DFT results

Formula; Symmetry; Case; Method; Remark; Result; measured
L21 YAu2In; -; (110) surface, 4.9 Å slab; LDA; doubtful: it includes the strain energy of another functional's geometry; surface energy 1.20 J/m2; -
VW; -; slab cut parallel to the (001) plane, t_film ≈ 9 Å, surface ∥ parent {110}_cubic, outermost V → Ti; MS-PBEl; -; density of states within about 0.2 eV of the Fermi level 1.031 states/eV per atom; -
Sr3Zn2Sn4; C2/m; Sb substituting for Sn (3-fold site), 1 of 12 replaced; r²SCAN; -; substitution energy -0.22 eV; -
CsRbPtC2; P3m1; neutral vacant Cs site, 30-atom host supercell; r²SCAN; -; "calculated widest gap near the Fermi level 1.314 eV; calculated gap between filled and empty levels 0.000 eV"; -
Ti4N; Cmmm; As substituting for N, 1 of 6 replaced; PBEsol; -; substitution energy 4.51 eV; -
TaNb2W4Cr; C2/m; -; r²SCAN; -; "lattice constant a 7.788 Å; lattice constant b 4.507 Å; lattice constant c 7.767 Å; density 14.91 g/cm³; mean distance to the nearest neighbour 2.664 Å; mean distance from Nb to its 14 nearest neighbours 2.961 Å"; -
Zn2SiF8; C2/m; S substituting for F (2-fold site), 1 of 24 replaced; DD-RSH-CAM; doubtful; calculated widest gap near the Fermi level 6.262 eV; -
potassium hexabromoiridate (K2IrBr6); Fm-3m; (111) surface, 5.9 Å slab; BEEF-vdW; -; density of states within about 0.2 eV of the Fermi level 1.222 states/eV per atom; -
CaBi2F8; -; slab cut parallel to the (100) plane, roughly 8 angstroms thick, using the ordered phase's crystallographic axes; BEEF-vdW; -; ionization energy 8.55 eV; -
Pb3CdSn2S6; P-1; neutral S vacancy (next to 4 Pb and 2 Sn), 36-atom cell; HSE06; -; "calculated widest gap near the Fermi level 0.459 eV; calculated gap between filled and empty levels 0.459 eV"; -
NbPt6Ga; P4/mmm; neutral vacant Pt site (next to 4 Ga and 8 Pt), 32-atom supercell, elemental reference states; HSE06; doubtful: it includes the strain energy of another functional's geometry; formation energy 1.49 eV; -
Rb4Au2O; C2/m; (010) surface, 4.3 Å slab; HISS+SOC; -; calculated smallest direct gap 2.253 eV; -
Sr4BiP2; I-42d; -; HSE06; -; bulk modulus 33 GPa; -
Sc5HfN6; C2/m; (010) surface, 9.5 Å slab; HSE03; -; calculated band gap 0.00 eV; -
LaZn2In; Pmma; (001) surface, 23.0 Å film; LDA; -; density of states within about 0.2 eV of the Fermi level 0.455 states/eV per atom; -
CdZnSeTe; Pm; Sb substituting for Cd (site 2 of 2), 1 of 8 replaced; r²SCAN; -; "lattice constant a 7.057 Å; lattice constant b 4.318 Å; lattice constant c 7.622 Å; mean distance from the doped site to its 4 nearest neighbours 2.953 Å; change in volume per atom 1.540 %"; -
digallium pentatelluride (Ga2Te5); Cmc21; -; rev-vdW-DF2; doubtful: two programs disagree under rev-vdW-DF2; mean electron effective mass 0.21 m_e; -
Ta2C; P-31m; -; PBEsol; -; formation energy -0.62 eV/atom; Ta2C (cph metal sublattice): formation enthalpy = -210 kJ/mol (298 K)
CdI2-type titanium(IV) telluride; -; vanadium substituting for Ti, 1 of 9 replaced; HSE06+D3(BJ); -; "net spin moment of the cell 2.233 μB; largest spin moment on one atom 2.262 μB"; -
In3GaAsSb3; R3m; (11-20) surface, 6.7 Å slab; HSE06; -; ionization energy 5.01 eV; -
Ge2Si2C; Cm; neutral vacant Ge site (next to 1 C), 50-atom supercell, elemental reference states; r²SCAN; -; formation energy 2.38 eV; -
BaWN3; C2/m; (001) surface, 12.4 Å slab; PBEsol; -; electron affinity 2.24 eV; -
Ge2SbTe4; C2/m; (110) surface, 3.9 Å slab; r²SCAN; -; "mean distance to the nearest neighbour 2.778 Å; distance between the film's outermost nuclei 2.591 Å; shortest distance between two atoms 2.728 Å"; -
NiTa2Se6; C2/m; sheet, 1 layer; r²SCAN+D3(BJ); -; formation energy -0.67 eV/atom; -
molybdenum (Mo); Pm-3n; (001) surface, 5.6 Å slab; PET-MAD-S 1.6 (machine-learned potential); -; surface energy 3.01 J/m2; Mo (bcc, Im-3m): mean surface energy = 2.2 J/m²
RbIn4; I4/mmm; -; r²SCAN; -; "lattice constant a 4.928 Å; lattice constant c 12.75 Å"; -
LaPd8In2; P-1; (010) surface, 12.3 Å slab; r²SCAN; -; surface energy 1.31 J/m2; -
SrIr4Zn8; C2/m; neutral vacant Ir site, 26-atom supercell, elemental reference states; HSE06; doubtful: it includes the strain energy of another functional's geometry; formation energy 1.56 eV; -
Sr2Zn7In; P-4m2; -; r²SCAN; -; density of states within about 0.4 eV of the Fermi level 0.446 states/eV per atom; -
CaAg2Zn2; I4/mmm; neutral Zn vacancy, 25-atom cell, from the pure elements; PBEsol; -; formation energy 0.88 eV; -
Fe3Co4Ge2; P-3m1; (0001) surface, 22.1 Å film; PBEsol+DMFT; -; "largest lasting moment of a d shell in the paramagnet 2.693 μB; largest instantaneous moment of a d shell 2.826 μB"; -
BaSrGe3; Cmcm; (100) surface, 9.7 Å slab; r²SCAN; -; "mean distance to the nearest neighbour 2.832 Å; distance between the film's outermost nuclei 8.482 Å; shortest distance between two atoms 2.430 Å"; -